| compound | symmetry | case | method | remark | formation energy [eV] |
|---|---|---|---|---|---|
| ZnGd2O4 | C2/m, No. 12 | neutral vacant O site (site 3 of 4), 28-atom host supercell, chemical potentials taken from the elemental phases | DFT-HSE06 | doubtful: it includes the strain energy of another functional's geometry | 4.3 |
| Pd6Ba2SiP | R-3m, No. 166 | neutral native Ba interstitial, 30-atom host supercell, chemical potentials taken from the elemental phases | DFT-PBEsol | - | 2.8 |
| Ba9In4 | P-1 | neutral Ba vacancy (3-fold site), 26-atom cell, In-rich | DFT-r2SCAN | - | 0.6 |
| NiTa2S6 | - | neutral S vacancy (next to 1 Ni and 2 Ta) in a sheet, 27-atom cell, from the pure elements | SOGGA | doubtful: it includes the strain energy of another functional's geometry | 2.5 |
| TiHfV4O10 | Amm2, No. 38 | neutral vacant O site (next to 2 Ti and 2 V), 48-atom host supercell, chemical potentials taken from the elemental phases | DFT-PBEsol | - | 5.4 |
| CuScY | P4/nmm, No. 129 | neutral Y-on-Sc antisite defect, 24-atom host supercell, chemical potentials taken from the elemental phases | DFT-r2SCAN | - | 0.4 |
| Al3Ru6TaTi2 | P-3m1, No. 164 | neutral vacant Ti site, 36-atom host supercell, chemical potentials taken from the elemental phases | SCAN+rVV10 | doubtful: it includes the strain energy of another functional's geometry | 5.8 |
| CsCdTlCl6 | P312 | neutral Kr interstitial, 27-atom cell, from the pure elements | DFT-PBEsol | - | 0.4 |
| MgPd4Zn3 | P4/mmm | neutral Mg vacancy, 32-atom cell, from the pure elements | DFT-HSE06 | doubtful: it includes the strain energy of another functional's geometry | 2.1 |
| SnFe2Sr3O9 | P-3, No. 147 | neutral vacant Fe site, 45-atom host supercell, chemical potentials taken from the elemental phases | DFT-HSE06 | doubtful: it includes the strain energy of another functional's geometry | 9.2 |
| NiMgSi | P4/nmm, No. 129 | neutral Si-on-Mg antisite defect, 48-atom host supercell, chemical potentials taken from the elemental phases | DFT (LDA) | doubtful: it includes the strain energy of another functional's geometry | 0.9 |
| ScAgGa | P31m | neutral Ga vacancy, 27-atom cell, from the pure elements | DFT-r2SCAN | - | 2.1 |
| Zn2AgY5 | Fmmm, No. 69 | neutral Zn-on-Ag antisite defect, 32-atom host supercell, chemical potentials taken from the elemental phases | DFT-HSE06 | doubtful: it includes the strain energy of another functional's geometry | -0.1 |
| AgIrRu6 | P4/mmm, No. 123 | neutral O at an interstitial site, 32-atom host supercell, chemical potentials taken from the elemental phases | MACE-MPA-0 (machine-learned potential) | - | 0.3 |
| Ag5PdBa6 | C2/m, No. 12 | neutral native Pd interstitial, 36-atom host supercell, chemical potentials taken from the elemental phases | DFT-r2SCAN | - | -0.3 |
| MoNbO4 | I-4m2, No. 119 | neutral Mo-on-Nb antisite defect, 30-atom host supercell, chemical potentials taken from the elemental phases | DFT-HSE06 | doubtful: it includes the strain energy of another functional's geometry | 2.7 |
| VTaNbC3 | P3m1 | neutral Ta vacancy (site 2 of 2), 48-atom cell, from the pure elements | DFT-HSE06 | doubtful: it includes the strain energy of another functional's geometry | 4.4 |
| IrO2 (iridium dioxide) | P42/mnm, No. 136 | neutral vacant Ir site, 24-atom host supercell, Ir-rich regime | DFT (LDA) | doubtful: it includes the strain energy of another functional's geometry | 3.8 |
| GaNiTlF6 | P312, No. 149 | neutral O at an interstitial site, 27-atom host supercell, chemical potentials taken from the elemental phases | DFT-HSE06 | - | 2.4 |
| HBiSe2O6 | Cmc21, No. 36 | neutral Bi-on-Se antisite defect (site 2 of 2), 60-atom host supercell, chemical potentials taken from the elemental phases | r²SCAN+D3(BJ) | doubtful: it includes the strain energy of another functional's geometry | 0.6 |
| Ga5Al3N4P4 | Pm | neutral P vacancy (site 4 of 4), 32-atom cell, from the pure elements | PBEsol+D3 | doubtful: it includes the strain energy of another functional's geometry | 1.7 |
| CdNa2GeSe4 | I-4, No. 82 | neutral vacant Na site (site 1 of 2), 32-atom host supercell, chemical potentials taken from the elemental phases | DFT-PBEsol | - | 2.7 |
| Zr7CN6 | C2/m, No. 12 | neutral vacant N site (site 1 of 3), 42-atom host supercell, chemical potentials taken from the elemental phases | SOGGA | doubtful: it includes the strain energy of another functional's geometry | 3.4 |
| Sn4PbSe5 | C2/m, No. 12 | neutral H at an interstitial site, 30-atom host supercell, chemical potentials taken from the elemental phases | PET-MAD-S 1.6 (machine-learned potential) | - | 1.2 |